{"compound": "BaLaPd2P2", "space_group": "P-3m1", "method": "HSE06", "remark": "without LO-TO splitting", "maximum zone-center phonon frequency (no LO-TO splitting) [1/cm]": 264}
{"compound": "Ti2Ge", "space_group": "P63/mmc", "system": "constrained to the Ti2Sn lattice", "method": "r²SCAN", "remark": "without LO-TO splitting", "maximum zone-center phonon frequency (no LO-TO splitting) [1/cm]": 246}
{"compound": "Mg2CdZn2Se5", "space_group": "R3m", "method": "r²SCAN", "remark": "without LO-TO splitting", "maximum zone-center phonon frequency (no LO-TO splitting) [1/cm]": 329}
{"compound": "YRh3B2", "space_group": "P6/mmm", "method": "r²SCAN", "remark": "without LO-TO splitting", "maximum zone-center phonon frequency (no LO-TO splitting) [1/cm]": 587}
{"compound": "AuC4N3", "space_group": "Ima2", "method": "rVV10", "remark": "doubtful: it relaxed to a cell whose proportions differ from the given one's by over 8%; without LO-TO splitting", "maximum zone-center phonon frequency (no LO-TO splitting) [1/cm]": 2222}
{"compound": "In2AlGaN3As", "space_group": "Cm", "method": "r²SCAN", "remark": "without LO-TO splitting", "maximum zone-center phonon frequency (no LO-TO splitting) [1/cm]": 576}
{"compound": "CuBC4N4", "space_group": "P-43m", "system": "-4.5% uniaxial strain along [001]", "method": "MACE-MPA-0 (machine-learned potential)", "remark": "without LO-TO splitting", "maximum zone-center phonon frequency (no LO-TO splitting) [1/cm]": 2290}
{"compound": "half-Heusler MnCoTe", "method": "PET-OMat-S (machine-learned potential)", "remark": "without LO-TO splitting", "maximum zone-center phonon frequency (no LO-TO splitting) [1/cm]": 228}
{"compound": "Ta2Ni", "space_group": "Fmmm", "method": "HSE06", "remark": "without LO-TO splitting", "maximum zone-center phonon frequency (no LO-TO splitting) [1/cm]": 218}
{"compound": "HgZnTe2", "space_group": "I-42d", "system": "at 4.5 GPa", "method": "Stillinger-Weber (force field)", "remark": "without LO-TO splitting", "maximum zone-center phonon frequency (no LO-TO splitting) [1/cm]": 284}
{"compound": "CsNa2SbO4", "space_group": "I-42m", "method": "r2SCAN+D3(BJ)", "remark": "without LO-TO splitting", "maximum zone-center phonon frequency (no LO-TO splitting) [1/cm]": 721}
{"compound": "HfPt3S8", "space_group": "P-3m1", "system": "(0001) plane strained biaxially by -1.5%", "method": "rVV10", "remark": "without LO-TO splitting", "maximum zone-center phonon frequency (no LO-TO splitting) [1/cm]": 329}
{"compound": "Ag2HgGeS2Te2", "space_group": "C2", "method": "MACE-MPA-0 (machine-learned potential)", "remark": "without LO-TO splitting", "maximum zone-center phonon frequency (no LO-TO splitting) [1/cm]": 300}
{"compound": "InGa5P5Sb", "space_group": "P3m1", "system": "biaxially strained by +2.4% in the (0001) plane, cell otherwise fixed", "method": "GGA-PBEsol", "remark": "without LO-TO splitting", "maximum zone-center phonon frequency (no LO-TO splitting) [1/cm]": 355}
{"compound": "MoCo3", "space_group": "Pm-3m", "method": "EAM (force field)", "remark": "without LO-TO splitting", "maximum zone-center phonon frequency (no LO-TO splitting) [1/cm]": 289}
{"compound": "Ga4PN2Sb", "space_group": "Pm", "method": "HSE06", "remark": "without LO-TO splitting", "maximum zone-center phonon frequency (no LO-TO splitting) [1/cm]": 588}
{"compound": "HgPb3STe3", "space_group": "R3m", "method": "PET-OMAD-S+D3(BJ) (machine-learned potential)", "remark": "without LO-TO splitting", "maximum zone-center phonon frequency (no LO-TO splitting) [1/cm]": 189}
{"compound": "Ca2ZnO3", "space_group": "P-3m1", "method": "MACE-MPA-0 (machine-learned potential)", "remark": "without LO-TO splitting", "maximum zone-center phonon frequency (no LO-TO splitting) [1/cm]": 504}
{"compound": "cubic perovskite CsYbCl3", "space_group": "Pm-3m", "system": "+2.4% uniaxial strain along [110], other dimensions held", "method": "GGA-PBEsol", "remark": "without LO-TO splitting", "maximum zone-center phonon frequency (no LO-TO splitting) [1/cm]": 241}
{"compound": "In2GaAs3", "space_group": "Imm2", "method": "GGA-PBEsol", "remark": "without LO-TO splitting", "maximum zone-center phonon frequency (no LO-TO splitting) [1/cm]": 248}
{"compound": "In3GaAs4", "space_group": "Pmm2", "method": "GGA-PBEsol", "remark": "without LO-TO splitting", "maximum zone-center phonon frequency (no LO-TO splitting) [1/cm]": 241}
{"compound": "chalcopyrite CuAlSe2", "space_group": "I-42d", "system": "+1.5% uniaxial strain parallel to [110]", "method": "PET-OMat-S (machine-learned potential)", "remark": "without LO-TO splitting", "maximum zone-center phonon frequency (no LO-TO splitting) [1/cm]": 346}
{"compound": "TiSnSe2Te2", "space_group": "C2/m", "method": "GGA-PBEsol", "remark": "without LO-TO splitting", "maximum zone-center phonon frequency (no LO-TO splitting) [1/cm]": 260}
{"compound": "BaMgAu2In2", "space_group": "P-3m1", "method": "HSE06", "remark": "without LO-TO splitting", "maximum zone-center phonon frequency (no LO-TO splitting) [1/cm]": 184}
{"compound": "CaYTeSe", "space_group": "R3m", "method": "GGA-PBEsol", "remark": "without LO-TO splitting", "maximum zone-center phonon frequency (no LO-TO splitting) [1/cm]": 202}
{"compound": "MoCoRh5Pb", "space_group": "Pmmm", "system": "constrained to the MoCoRh5Ga lattice", "method": "GGA-PBEsol", "remark": "without LO-TO splitting", "maximum zone-center phonon frequency (no LO-TO splitting) [1/cm]": 285}
{"compound": "Zr4Pt3NiGe4", "space_group": "R3m", "method": "GGA-PBEsol", "remark": "without LO-TO splitting", "maximum zone-center phonon frequency (no LO-TO splitting) [1/cm]": 264}
{"compound": "HfSSe", "space_group": "P3m1", "method": "rVV10", "remark": "without LO-TO splitting", "maximum zone-center phonon frequency (no LO-TO splitting) [1/cm]": 308}
{"compound": "WMo3SSe7", "space_group": "P3m1", "system": "at 6 GPa", "method": "rVV10", "remark": "without LO-TO splitting", "maximum zone-center phonon frequency (no LO-TO splitting) [1/cm]": 425}
{"compound": "HgIn4P4Se", "space_group": "R3m", "method": "PET-OMat-S (machine-learned potential)", "remark": "without LO-TO splitting", "maximum zone-center phonon frequency (no LO-TO splitting) [1/cm]": 311}
{"compound": "Ga3AlNP3", "space_group": "Pmm2", "method": "r²SCAN", "remark": "without LO-TO splitting", "maximum zone-center phonon frequency (no LO-TO splitting) [1/cm]": 509}
{"compound": "Rb2HfBr4I2", "space_group": "C2/m", "method": "r²SCAN", "remark": "without LO-TO splitting", "maximum zone-center phonon frequency (no LO-TO splitting) [1/cm]": 196}